With DFT (r2SCAN), we obtain for Mn2Au3 [#12] an average Mn Bader charge of 0.93 e and an average Au Bader charge of -0.62 e.
With r2SCAN+rVV10, we obtain for Ag(NO3)2 [#14] an average Ag Bader charge of 1.10 e, an average N Bader charge of 0.90 e and an average O Bader charge of -0.48 e.
Calculations on CsBiGeO4 [#11] with DFT (r2SCAN) yield an average Cs Bader charge of 0.89 e, an average Bi Bader charge of 1.92 e, an average Ge Bader charge of 2.38 e and an average O Bader charge of -1.30 e.
Calculations on Sc4PtAl3 [#123] with DFT (r2SCAN) yield an average Sc Bader charge of 1.40 e, an average Pt Bader charge of -2.07 e and an average Al Bader charge of -1.18 e.
With DFT (r2SCAN), we obtain for ZrRh4Al3 [#166] an average Zr Bader charge of 1.70 e, an average Rh Bader charge of -1.83 e and an average Al Bader charge of 1.88 e.
Calculations on Ba20Ga5Rh7O44 [Pm] with DFT (r2SCAN) yield an average Ba Bader charge of 1.59 e, an average Ga Bader charge of 1.87 e, an average Rh Bader charge of 1.69 e and an average O Bader charge of -1.20 e.
With DFT (r2SCAN), we obtain for Nb6W5Al [Immm] an average Nb Bader charge of 0.64 e, an average W Bader charge of -0.80 e and an average Al Bader charge of 0.16 e.
With DFT (r2SCAN), we obtain for ScHfNi4Ga2 [#187] an average Sc Bader charge of 1.60 e, an average Hf Bader charge of 1.69 e, an average Ni Bader charge of -0.82 e and an average Ga Bader charge of -0.01 e.
Calculations on Zr2Ni4ZnAl [P-3m1] with DFT (r2SCAN) yield an average Zr Bader charge of 1.62 e, an average Ni Bader charge of -1.20 e, an average Zn Bader charge of -0.03 e and an average Al Bader charge of 1.58 e.
Calculations on Ga2ZrBr4Cl2 [C2/m] with r2SCAN+rVV10 yield an average Ga Bader charge of 0.73 e, an average Zr Bader charge of 2.32 e, an average Br Bader charge of -0.60 e and an average Cl Bader charge of -0.68 e.
With DFT (r2SCAN), we obtain for Nb2PtGa [#123] an average Nb Bader charge of 0.85 e, an average Pt Bader charge of -1.57 e and an average Ga Bader charge of -0.13 e.
Calculations on CeRh2Ge2 [#139] with DFT (r2SCAN) yield an average Ce Bader charge of 1.56 e, an average Rh Bader charge of -0.64 e and an average Ge Bader charge of -0.14 e.
With DFT (r2SCAN), we obtain for La2Ir2Sn [#71] an average La Bader charge of 1.46 e, an average Ir Bader charge of -1.33 e and an average Sn Bader charge of -0.26 e.
With DFT (r2SCAN), we obtain for Sc4CoPd [#15] an average Sc Bader charge of 1.27 e, an average Co Bader charge of -2.41 e and an average Pd Bader charge of -2.69 e.
With r2SCAN+rVV10, we obtain for Ag3TeS3Br [#160] an average Ag Bader charge of 0.44 e, an average Te Bader charge of 1.17 e, an average S Bader charge of -0.64 e and an average Br Bader charge of -0.57 e.
Calculations on SrCaBiCmO6 [#2] with DFT (r2SCAN) yield an average Sr Bader charge of 1.61 e, an average Ca Bader charge of 1.61 e, an average Bi Bader charge of 2.55 e, a mean net Bader charge per curium atom of 2.10 e and an average O Bader charge of -1.31 e.
With r2SCAN+U, we obtain for V2P5O16 [#13] an average V Bader charge of 2.24 e, an average P Bader charge of 3.90 e and an average O Bader charge of -1.50 e.
Calculations on CsK2CuO2 [#139] with DFT (r2SCAN) yield an average Cs Bader charge of 0.77 e, an average K Bader charge of 0.79 e, an average Cu Bader charge of 0.30 e and an average O Bader charge of -1.32 e.
With DFT (r2SCAN), we obtain for SrCaGa [I4mm] an average Sr Bader charge of 1.11 e, an average Ca Bader charge of 1.09 e and an average Ga Bader charge of -2.19 e.
With DFT (r2SCAN), we obtain for La11Co4In9 [#10] an average La Bader charge of 1.18 e, an average Co Bader charge of -0.99 e and an average In Bader charge of -1.01 e.
Calculations on TiVMoZn [#99] with DFT (r2SCAN) yield an average Ti Bader charge of 1.15 e, an average V Bader charge of 0.66 e, an average Mo Bader charge of -0.95 e and an average Zn Bader charge of -0.86 e.
Calculations on C8H12FeKN8 [C2/c] with r2SCAN+rVV10 yield an average K Bader charge of 0.89 e, an average Fe Bader charge of 1.22 e, an average C Bader charge of 0.69 e, an average N Bader charge of -1.38 e and an average H Bader charge of 0.28 e.
With DFT (r2SCAN), we obtain for SnGeS2 [#25] an average Sn Bader charge of 1.07 e, an average Ge Bader charge of 0.84 e and an average S Bader charge of -0.95 e.
Calculations on MgPtAuZn [I-4m2] with DFT (r2SCAN) yield an average Mg Bader charge of 1.63 e, an average Pt Bader charge of -1.18 e, an average Au Bader charge of -0.89 e and an average Zn Bader charge of 0.43 e.